Calculated properties

We ran r²SCAN+rVV10 on magnesium and tantalum co-doped GaN, rocksalt phase, at 8.33% and 4.17% of the cation sites, respectively (no applied stress, one SQS realization with cell contents Ga42Mg4Ta2N48) and found that its cell volume normalized per cation site is 18.98 Å³. We ran r²SCAN+rVV10 on rock salt AlN with Li on 12.5% of the cation sites and V on 12.5% of the cation sites (stress-free, one quasi-random Al36Li6V6N48 cell) and found that its cell volume normalized per cation site is 16.74 Å³. When Mg,W-codoped polar orthorhombic ZrO2 (Pca2₁) with 3.12% Mg and 3.12% W on the cation sites (stress-free, one Zr30MgWO64 SQS, homogeneous ferroelectric reversal, oxygen shifting across the cation planes via the Pbcm phase) is calculated with r²SCAN+rVV10, the volume per cation at the transition state is 32.92 Å³ and the computed band-gap energy (at the transition state) is 2.79 eV. When polar orthorhombic (Pca21) HfO2 with Al on 6.25% of the cation sites and Nb on 6.25% of the cation sites ((001) film at 0% biaxial strain, one quasi-random Hf28Al2Nb2O64 cell, uniform polarization reversal through the tetragonal structure) is calculated with r²SCAN+rVV10 (remark: the tetragonal structure is distorted), the volume per cation at the transition state is 32.90 Å³ and the computed band-gap energy (at the transition state) is 3.73 eV. When Pca2₁ HfO2 with 6.25% Eu on cation sites, compensated by vacancies on 1.56% of O sites (zero stress, one Hf30Eu2O63 SQS supercell, coherent switching path through the t-phase) is calculated with r²SCAN+rVV10 (remark: the tetragonal structure is distorted; 4f levels left out), the volume per cation at the transition state is 33.66 Å³ and the computed band-gap energy (at the transition state) is 4.27 eV. We ran r²SCAN+rVV10 on antipolar o-ZrO2 (Pbca) (polar-phase (011) in-plane lattice, ε∥ = -3%, this phase in its lowest-energy epitaxial orientation) and found that its cell volume normalized per cation site is 32.66 Å³ and its σ∥ (mean in-plane stress, tensile positive) is -12.0 GPa. We ran r²SCAN+rVV10 on wurtzite Al0.67Sc0.33N alloyed with Y at 16.7% of the cation sites ((0001) film with εxx = εyy = -1% in the film plane, one Al24Sc16Y8N48 SQS supercell, all dipoles reversed together via the layered hexagonal structure) and found that its volume per cation at the transition state is 23.00 Å³, its lattice parameter ratio c/a of the transition-state structure is 1.388 and its computed band-gap energy (at the transition state) is 1.38 eV. We ran r²SCAN+rVV10 on polar orthorhombic (Pca21) ZrO2 with uncompensated vacancies on 1.56% of the O sites ((001) film at -2% biaxial strain, Zr32O63 cell, uniform polarization reversal with oxygen crossing the cation planes, through Pbcm) and found that its volume per cation at the transition state is 32.50 Å³ and its computed band-gap energy (at the transition state) is 1.96 eV. When layered hexagonal (held flat) ZnS with Mg on 4.17% of the cation sites (stress-free, one quasi-random Zn46Mg2S48 cell) is calculated with r²SCAN+rVV10, the cell volume normalized per cation site is 39.15 Å³ and the axial ratio c/a is 1.464. We ran r²SCAN+rVV10 on layered hexagonal (held flat) GaN with Li on 4.17% of the cation sites and Si on 8.33% of the cation sites (stress-free, one quasi-random Ga42Si4Li2N48 cell) and found that its cell volume normalized per cation site is 21.70 Å³ and its axial ratio c/a is 1.412. When Ca,W-codoped polar orthorhombic HfO2 (Pca2₁) with 6.25% Ca and 6.25% W on the cation sites (zero stress, one Hf28Ca2W2O64 SQS supercell, coherent switching path through the t-phase) is calculated with r²SCAN+rVV10, the volume per cation at the transition state is 33.49 Å³ and the computed band-gap energy (at the transition state) is 3.09 eV. When polar o-ZrO2 co-doped with cation-site La (6.25%) and anion-site H (3.12%) (stress-free, one Zr30La2O62H2 SQS, homogeneous ferroelectric reversal, oxygen shifting across the cation planes via the Pbcm phase) is calculated with r²SCAN+rVV10, the volume per cation at the transition state is 33.78 Å³ and the computed band-gap energy (at the transition state) is 4.45 eV.